Within HSE06 with spin-orbit coupling, orthorhombic Si$_{2}$BAs (C222, no. 21) is found to have an excess of the least direct gap over the band gap by HSE06 with spin-orbit coupling of 0.00 eV and a narrowing of HSE06's band gap by spin-orbit coupling of 0.02 eV.